r²SCAN+rVV10 predicts that AgSc2PTe2 (R3m) has an enthalpy of formation of -1.1 eV per atom.
r2SCAN predicts that GaOCl (#29) has an enthalpy of formation of -1.8 eV per atom.
HSE06+D3 predicts that orthorhombic ZnGeN2 (#33) has an enthalpy of formation of -0.3 eV per atom.
r2SCAN gives CaBe2Ge2-type BaPt2As2 an enthalpy of formation of -0.8 eV per atom.
r2SCAN gives RbNbCl6 (#15) an enthalpy of formation of -1.8 eV per atom.
r2SCAN predicts that Mo9Ge (#166) has an enthalpy of formation of 0.0 eV per atom.
r²SCAN+rVV10 predicts that Cu2BeSiS4 (Pnma) has an enthalpy of formation of -0.7 eV per atom.
PBE predicts that RaPt2 (P6/mmm) has an enthalpy of formation of -0.6 eV per atom.